Compound; Case; Functional; Remark; Result
clean (-111)-oriented monoclinic HfO2 surface; "F atom (bonded to Hf of the surface; F-surface Hf 1.96 Å) of reacted NF3 (split into NO (with O from the slab, with no bond to the surface) and 3 × F (on Hf)), θ = 0.76 nm⁻²"; r2SCAN+rVV10; other products may be lower; height h above the top non-H atom of the adsorbate-free slab 0.7 Å
CH3NC(CH3)NCH adsorbed on Ru(10-11); -; r2SCAN+rVV10//rev-vdW-DF2; the same calculation in rev-vdW-DF2 missed its lab check; formation energy w.r.t. CH4(g) + NH3(g) + H2(g) 2.93 eV
isolated neutral Mg–Cu atom pair; Φ = V/V_C, with V_C the bare-nucleus Coulomb repulsion, lowest electronic state found; scalar-relativistic r2SCAN; not checked against measurements; "screening function at an interatomic distance of 1 Å 0.0106; screening function at an interatomic distance of 1.1 Å 0.00727; screening function at an interatomic distance of 1.2 Å 0.00503; screening function at an interatomic distance of 1.3 Å 0.00350; screening function at an interatomic distance of 1.4 Å 0.00243; screening function at an interatomic distance of 1.5 Å 0.00164"
removal of NH2 from gaseous ScH2(NH2) to leave ScH2; -; r2SCAN-D4//ωB97X-D3(BJ); not checked against measurements; BDE(0 K) 4.25 eV
beta-LiPb; structure optimized with r2SCAN; DFT-HSE06; the lattice has imaginary phonons at 295 K in one or more functionals; average Fermi velocity 16.5 ×10⁵ m/s
isolated neutral S–Au atom pair; lowest-energy state found, with respect to the isolated atoms; scalar-relativistic ωB97M-V; not checked against measurements; "interaction potential at an internuclear distance of 0.3 Å 7416.3 eV; interaction potential at an internuclear distance of 0.35 Å 4987.0 eV; interaction potential at an internuclear distance of 0.4 Å 3463.7 eV; interaction potential at an internuclear distance of 0.45 Å 2454.2 eV; interaction potential at an internuclear distance of 0.5 Å 1775.9 eV; interaction potential at an internuclear distance of 0.6 Å 992.9 eV"
amorphous In-Ga-Zn oxide (In:Ga:Zn = 2:1:2); "O atom (neighbours Ga at 1.90 Å (which has 5 O), Ga at 1.92 Å (4 O), Zn at 2.11 Å (4 O), Zn at 2.22 Å (5 O); H at 2.15 Å; 2.15 Å from the defect) at interstitial H (charge 0; as H on metal; nearest metals Zn at 1.7 Å, Ga at 2.0 Å, In at 2.9 Å, In at 3.0 Å and Ga at 3.2 Å)"; LAK on r2SCAN geometries; "a learned potential made the glass; the structure isn't a minimum in HSE06; this form is never the stable one in HSE06"; "s-orbital spin population in the atom's PAW sphere 0.005 electrons; atomic p spin population (PAW sphere) 0.131 electrons"
first transition state in the aqueous cleavage of the B-O bond of [B(OH)2F-OSiH3]⁻ (a cluster model of borosilicate glass) by water; "3 further explicit waters, in pure water, dissociative path; at this point: B-O breaks"; ωB97M-V/SMD//B3LYP-D4; -; "WBI of the B–O bond to the leaving group 0.16; partial charge on the central B from IAO population analysis 0.98 e; IAO-derived partial atomic charge on the O being displaced -1.01 e"
amorphous phase of In-Ga-Zn-O with 2:2:1 cation stoichiometry; "O atom (of a hydroxyl; neighbours Zn at 2.09 Å (which has 4 O), In at 2.16 Å (6 O), Zn at 2.18 Å (6 O); H at 0.977 Å; 0.98 Å from the defect) at interstitial H (charge +1; as a hydroxyl; nearest metals Zn at 2.4 Å, Zn at 2.6 Å, In at 2.7 Å, In at 2.7 Å and In at 2.8 Å)"; LAK ΔSCF on r2SCAN geometries; "a learned potential made the glass; without the cell's charged background, about 0.2 eV higher per unit of positive charge"; oxygen 1s core-level binding energy minus its mean value in the film without defects 1.69 eV
aqueous cleavage of the Si-N bond of Si(NH2)3-NH2 (a cluster model of silicon nitride) by acetic acid; 3 extra explicit H2O, [etchant] = 1 M, associative pathway; ωB97M-V/SMD//B3LYP-D4; "this method missed its lab check; ωB97M-V's Si-N barriers are far below those from measured etch rates"; "ΔG‡ component at 25 °C from the electronic energy in vacuum -24.5 kJ mol⁻¹; continuum solvation term of the activation Gibbs energy ΔG‡ at 25 °C -26.3 kJ mol⁻¹; ΔZPE term of the free-energy barrier ΔG‡ at 25 °C 18.8 kJ mol⁻¹; thermal enthalpy contribution to ΔG‡ at 25 °C -4.3 kJ mol⁻¹; entropic contribution (−TΔS‡) to the Gibbs free energy of activation at 25 °C 59.1 kJ mol⁻¹"
amorphous SiO2 with 4.1 OH per 100 Å² of surface; reaction imidazole → N2C3H3* + H* (by N-H scission, opening one of the surface's Si-O bonds), lateral cell area: 1.45 nm²; r2SCAN+rVV10; "not checked against measurements; one patch of a glass that a learned potential made; the slab has a lower form"; reaction energy from the separated reactants to the adsorbed products -0.16 eV
wurtzite AlN doped with Ge (12.5% of cation sites), charge-compensated by cation vacancies (4.17% of cation sites); cell and ions relaxed to zero stress, single Al40Ge6N48 SQS cell; DFT-r2SCAN; not checked against measurements; "a-axis lattice parameter 3.116 Å; lattice parameter c 4.996 Å"